Computed values

formula  system  functional  remark  Sharvin-corrected specific resistance [fΩ m²]  mean electron reflection probability [%]  Landauer conductance per unit area [×10¹⁵ S/m²]
the Σ9 (110) twist grain boundary in bcc Mo  -  PBEsol + Landauer transport  the same calculation in r2SCAN missed its lab check  1.00  54.6  0.5442
CsCl-structured NiAl(110) on both sides of 3.4 N atoms per square nanometre  listed from the bottom up, close-packed rows parallel  r2SCAN + Landauer transport  this method missed its lab check on sharp joins of pure metals; an idealized interface  0.687  41.3  0.6021